First-principles data

Compound & Space group & Case & Functional & Remark & Result \\
\hline
tetragonal Cu$_2$CdO$_4$ & I4$_1$/amd & negative charge carriers (e⁻) & HSE06 + SOC & - & thermopower at 600 K for a doping level of 1e+18 cm⁻³ -715 uV/K; thermopower at 600 K for a doping level of 1e+19 cm⁻³ -517 uV/K; thermopower at 600 K for a doping level of 1e+20 cm⁻³ -320 uV/K; thermopower at 600 K for a doping level of 1e+21 cm⁻³ -139 uV/K \\
W2MoTe4Se2 & P3m1 & electrons & HSE06 + SOC & - & thermopower at 600 K for a doping level of 1e+18 cm⁻³ -288 uV/K; thermopower at 600 K for a doping level of 1e+19 cm⁻³ -302 uV/K; thermopower at 600 K for a doping level of 1e+20 cm⁻³ -120 uV/K \\
tetragonal Si$_2$BP & I-42d & valence-band holes & HSE06 + SOC & - & thermopower at 600 K for a doping level of 1e+18 cm⁻³ 599 uV/K; thermopower at 600 K for a doping level of 1e+19 cm⁻³ 402 uV/K; thermopower at 600 K for a doping level of 1e+20 cm⁻³ 218 uV/K; thermopower at 600 K for a doping level of 1e+21 cm⁻³ 82 uV/K \\
orthorhombic CuPtPS$_2$ & Cmc2$_1$ & negative charge carriers (e⁻) & r2SCAN + SOC & The undoped crystal's own electrons and holes change the coefficient by 10 μV/K or more up to 10¹⁹ per cm³ at 300 K, up to 10²⁰ at 600 K and up to 10²⁰ at 900 K, and the second set's often at heavier doping and lower temperature too. Those values hang on the gap, and on giving electrons and holes the same relaxation time. r2SCAN usually makes a gap too narrow. HSE06 gives these bands a gap of 0.71 eV & thermopower at 600 K for a doping level of 1e+18 cm⁻³ -33 uV/K; thermopower at 600 K for a doping level of 1e+19 cm⁻³ -106 uV/K; thermopower at 600 K for a doping level of 1e+20 cm⁻³ -256 uV/K; thermopower at 600 K for a doping level of 1e+21 cm⁻³ -133 uV/K \\
Sr2CdTeO6 & P21/c & electrons & HSE06 + SOC & - & thermopower at 600 K for a doping level of 1e+18 cm⁻³ -461 uV/K; thermopower at 600 K for a doping level of 1e+19 cm⁻³ -267 uV/K; thermopower at 600 K for a doping level of 1e+20 cm⁻³ -102 uV/K \\
orthorhombic Ag$_2$SiTe$_2$Se & Cmc2$_1$ & negative charge carriers (e⁻) & HSE06 + SOC & - & thermopower at 600 K for a doping level of 1e+18 cm⁻³ -381 uV/K; thermopower at 600 K for a doping level of 1e+19 cm⁻³ -205 uV/K; thermopower at 600 K for a doping level of 1e+20 cm⁻³ -125 uV/K; thermopower at 600 K for a doping level of 1e+21 cm⁻³ -71 uV/K \\
tetragonal HoIrSi$_3$ & I4mm & valence-band holes & r2SCAN + SOC & The undoped crystal's own electrons and holes change the coefficient by 10 μV/K or more up to 10²¹ per cm³ at 300 K, up to 10²¹ at 600 K and up to 10²¹ at 900 K, and the second set's often at heavier doping and lower temperature too. Those values hang on the overlap, and on giving electrons and holes the same relaxation time. In the DFT code and without spin-orbit coupling, HSE06 gives these bands no gap & thermopower at 600 K for a doping level of 1e+18 cm⁻³ 3 uV/K; thermopower at 600 K for a doping level of 1e+19 cm⁻³ 3 uV/K; thermopower at 600 K for a doping level of 1e+20 cm⁻³ 3 uV/K; thermopower at 600 K for a doping level of 1e+21 cm⁻³ 4 uV/K \\
CsAuS & Cmcm & holes & r2SCAN + SOC & - & thermopower at 600 K for a doping level of 1e+18 cm⁻³ 646 uV/K; thermopower at 600 K for a doping level of 1e+19 cm⁻³ 449 uV/K; thermopower at 600 K for a doping level of 1e+20 cm⁻³ 259 uV/K; thermopower at 600 K for a doping level of 1e+21 cm⁻³ 112 uV/K \\
monoclinic selenium monosulfide & C2 & valence-band holes & HSE06 + SOC & - & thermopower at 600 K for a doping level of 1e+18 cm⁻³ 697 uV/K; thermopower at 600 K for a doping level of 1e+19 cm⁻³ 499 uV/K; thermopower at 600 K for a doping level of 1e+20 cm⁻³ 304 uV/K; thermopower at 600 K for a doping level of 1e+21 cm⁻³ 138 uV/K \\
monoclinic bismuth selenite & P2$_1$/c & valence-band holes & DFT-HSE06 & The holes are so heavy that they may hop rather than move in bands, which the calculation assumes & thermopower at 600 K for a doping level of 1e+18 cm⁻³ 749 uV/K; thermopower at 600 K for a doping level of 1e+19 cm⁻³ 551 uV/K; thermopower at 600 K for a doping level of 1e+20 cm⁻³ 352 uV/K; thermopower at 600 K for a doping level of 1e+21 cm⁻³ 153 uV/K \\
tetragonal magnesium germanium phosphide & P-4m2 & valence-band holes & r2SCAN + SOC & The undoped crystal's own electrons and holes change the coefficient by 10 μV/K or more up to 10¹⁸ per cm³ at 600 K and up to 10¹⁹ at 900 K, and the second set's often at heavier doping and lower temperature too. Those values, of which some even have their sign reversed, hang on the gap, and on giving electrons and holes the same relaxation time. r2SCAN usually makes a gap too narrow. HSE06 gives these bands a gap of 1.01 eV & thermopower at 600 K for a doping level of 1e+18 cm⁻³ 319 uV/K; thermopower at 600 K for a doping level of 1e+19 cm⁻³ 540 uV/K; thermopower at 600 K for a doping level of 1e+20 cm⁻³ 351 uV/K; thermopower at 600 K for a doping level of 1e+21 cm⁻³ 161 uV/K \\
tetragonal SrTe$_3$O$_8$ & P4$_2$/m & valence-band holes & r2SCAN + SOC & - & thermopower at 600 K for a doping level of 1e+18 cm⁻³ 711 uV/K; thermopower at 600 K for a doping level of 1e+19 cm⁻³ 513 uV/K; thermopower at 600 K for a doping level of 1e+20 cm⁻³ 315 uV/K; thermopower at 600 K for a doping level of 1e+21 cm⁻³ 126 uV/K \\
Sr5Bi2OS & P4/mmm & electrons & r2SCAN + SOC & The undoped crystal's own electrons and holes change the coefficient by 10 μV/K or more up to 10¹⁸ per cm³ at 900 K, and the second set's often at heavier doping and lower temperature too. Those values hang on the gap, and on giving electrons and holes the same relaxation time. r2SCAN usually makes a gap too narrow. HSE06 gives these bands a gap of 0.90 eV & thermopower at 600 K for a doping level of 1e+18 cm⁻³ -467 uV/K; thermopower at 600 K for a doping level of 1e+19 cm⁻³ -277 uV/K; thermopower at 600 K for a doping level of 1e+20 cm⁻³ -130 uV/K; thermopower at 600 K for a doping level of 1e+21 cm⁻³ -69 uV/K \\
orthorhombic BaYAuTeSe$_2$ & Cmcm & valence-band holes & HSE06 + SOC & - & thermopower at 600 K for a doping level of 1e+18 cm⁻³ 548 uV/K; thermopower at 600 K for a doping level of 1e+19 cm⁻³ 351 uV/K; thermopower at 600 K for a doping level of 1e+20 cm⁻³ 165 uV/K; thermopower at 600 K for a doping level of 1e+21 cm⁻³ 49 uV/K \\
tetragonal CuCd$_2$GaSe$_4$ & I-42m & negative charge carriers (e⁻) & HSE06 + SOC & - & thermopower at 600 K for a doping level of 1e+18 cm⁻³ -310 uV/K; thermopower at 600 K for a doping level of 1e+19 cm⁻³ -136 uV/K; thermopower at 600 K for a doping level of 1e+20 cm⁻³ -42 uV/K \\
tetragonal In$_2$SnTe$_4$ & I-4 & negative charge carriers (e⁻) & HSE06 + SOC & - & thermopower at 600 K for a doping level of 1e+18 cm⁻³ -437 uV/K; thermopower at 600 K for a doping level of 1e+19 cm⁻³ -252 uV/K; thermopower at 600 K for a doping level of 1e+20 cm⁻³ -102 uV/K; thermopower at 600 K for a doping level of 1e+21 cm⁻³ -89 uV/K \\
La2ZrS5 & Pnma & holes & HSE06 + SOC & - & thermopower at 600 K for a doping level of 1e+18 cm⁻³ 534 uV/K; thermopower at 600 K for a doping level of 1e+19 cm⁻³ 339 uV/K; thermopower at 600 K for a doping level of 1e+20 cm⁻³ 169 uV/K; thermopower at 600 K for a doping level of 1e+21 cm⁻³ 76 uV/K \\
rhombohedral Sr$_6$YRh(BO$_3$)$_6$ & R-3 & negative charge carriers (e⁻) & HSE06 + SOC & The electrons are so heavy that they may hop rather than move in bands, which the calculation assumes & thermopower at 600 K for a doping level of 1e+18 cm⁻³ -778 uV/K; thermopower at 600 K for a doping level of 1e+19 cm⁻³ -579 uV/K; thermopower at 600 K for a doping level of 1e+20 cm⁻³ -380 uV/K; thermopower at 600 K for a doping level of 1e+21 cm⁻³ -178 uV/K \\
orthorhombic Li$_2$VO$_2$(PO$_4$) & Pna2$_1$ & valence-band holes & r2SCAN + SOC & The holes are so heavy that they may hop rather than move in bands, which the calculation assumes & thermopower at 600 K for a doping level of 1e+18 cm⁻³ 821 uV/K; thermopower at 600 K for a doping level of 1e+19 cm⁻³ 623 uV/K; thermopower at 600 K for a doping level of 1e+20 cm⁻³ 424 uV/K; thermopower at 600 K for a doping level of 1e+21 cm⁻³ 225 uV/K \\
CaYCuSeS2 & Cmcm & electrons & HSE06 + SOC & - & thermopower at 600 K for a doping level of 1e+18 cm⁻³ -559 uV/K; thermopower at 600 K for a doping level of 1e+19 cm⁻³ -362 uV/K; thermopower at 600 K for a doping level of 1e+20 cm⁻³ -175 uV/K; thermopower at 600 K for a doping level of 1e+21 cm⁻³ -51 uV/K \\
tetragonal Ba$_4$SrO$_5$ & I4/m & valence-band holes & HSE06 + SOC & - & thermopower at 600 K for a doping level of 1e+18 cm⁻³ 734 uV/K; thermopower at 600 K for a doping level of 1e+19 cm⁻³ 536 uV/K; thermopower at 600 K for a doping level of 1e+20 cm⁻³ 341 uV/K; thermopower at 600 K for a doping level of 1e+21 cm⁻³ 170 uV/K \\
YScO3 & Ibca & electrons & r2SCAN + SOC & - & thermopower at 600 K for a doping level of 1e+18 cm⁻³ -581 uV/K; thermopower at 600 K for a doping level of 1e+19 cm⁻³ -384 uV/K; thermopower at 600 K for a doping level of 1e+20 cm⁻³ -201 uV/K; thermopower at 600 K for a doping level of 1e+21 cm⁻³ -80 uV/K \\
rhombohedral MgAl$_{10}$O$_{16}$ & R3m & negative charge carriers (e⁻) & r2SCAN + SOC & - & thermopower at 600 K for a doping level of 1e+18 cm⁻³ -468 uV/K; thermopower at 600 K for a doping level of 1e+19 cm⁻³ -273 uV/K; thermopower at 600 K for a doping level of 1e+20 cm⁻³ -106 uV/K \\
monoclinic K$_2$Cd$_2$O$_3$ & P2$_1$/c & valence-band holes & HSE06 + SOC & - & thermopower at 600 K for a doping level of 1e+18 cm⁻³ 702 uV/K; thermopower at 600 K for a doping level of 1e+19 cm⁻³ 504 uV/K; thermopower at 600 K for a doping level of 1e+20 cm⁻³ 313 uV/K; thermopower at 600 K for a doping level of 1e+21 cm⁻³ 147 uV/K \\
orthorhombic MgSn$_2$O$_5$ & Cmcm & valence-band holes & r2SCAN + SOC & - & thermopower at 600 K for a doping level of 1e+18 cm⁻³ 772 uV/K; thermopower at 600 K for a doping level of 1e+19 cm⁻³ 573 uV/K; thermopower at 600 K for a doping level of 1e+20 cm⁻³ 375 uV/K; thermopower at 600 K for a doping level of 1e+21 cm⁻³ 180 uV/K \\
trigonal Ba$_2$CaS$_3$ & P-3m1 & valence-band holes & r2SCAN + SOC & - & thermopower at 600 K for a doping level of 1e+18 cm⁻³ 676 uV/K; thermopower at 600 K for a doping level of 1e+19 cm⁻³ 479 uV/K; thermopower at 600 K for a doping level of 1e+20 cm⁻³ 292 uV/K; thermopower at 600 K for a doping level of 1e+21 cm⁻³ 141 uV/K \\
tetragonal SrCaO$_2$ & I4$_1$/amd & valence-band holes & r2SCAN + SOC & - & thermopower at 600 K for a doping level of 1e+18 cm⁻³ 843 uV/K; thermopower at 600 K for a doping level of 1e+19 cm⁻³ 645 uV/K; thermopower at 600 K for a doping level of 1e+20 cm⁻³ 448 uV/K; thermopower at 600 K for a doping level of 1e+21 cm⁻³ 258 uV/K \\
MgMoO4 & Cmcm & electrons & HSE06 + SOC & The electrons are so heavy that they may hop rather than move in bands, which the calculation assumes & thermopower at 600 K for a doping level of 1e+18 cm⁻³ -870 uV/K; thermopower at 600 K for a doping level of 1e+19 cm⁻³ -671 uV/K; thermopower at 600 K for a doping level of 1e+20 cm⁻³ -473 uV/K; thermopower at 600 K for a doping level of 1e+21 cm⁻³ -273 uV/K \\
cubic Zn$_4$OS$_3$ & P-43m & valence-band holes & HSE06 + SOC & - & thermopower at 600 K for a doping level of 1e+18 cm⁻³ 720 uV/K; thermopower at 600 K for a doping level of 1e+19 cm⁻³ 522 uV/K; thermopower at 600 K for a doping level of 1e+20 cm⁻³ 328 uV/K; thermopower at 600 K for a doping level of 1e+21 cm⁻³ 157 uV/K \\
BiCuSnS4 & Imma & holes & HSE06 + SOC & - & thermopower at 600 K for a doping level of 1e+18 cm⁻³ -108 uV/K; thermopower at 600 K for a doping level of 1e+19 cm⁻³ 257 uV/K; thermopower at 600 K for a doping level of 1e+20 cm⁻³ 302 uV/K; thermopower at 600 K for a doping level of 1e+21 cm⁻³ 118 uV/K \\
tetragonal Bi$_2$Cu$_2$O$_2$SeS & P4mm & negative charge carriers (e⁻) & HSE06 + SOC & - & thermopower at 600 K for a doping level of 1e+18 cm⁻³ -468 uV/K; thermopower at 600 K for a doping level of 1e+19 cm⁻³ -280 uV/K; thermopower at 600 K for a doping level of 1e+20 cm⁻³ -134 uV/K \\
AgRh(SO4)2 & C2/m & electrons & HSE06 + SOC & - & thermopower at 600 K for a doping level of 1e+18 cm⁻³ -776 uV/K; thermopower at 600 K for a doping level of 1e+19 cm⁻³ -578 uV/K; thermopower at 600 K for a doping level of 1e+20 cm⁻³ -379 uV/K; thermopower at 600 K for a doping level of 1e+21 cm⁻³ -180 uV/K \\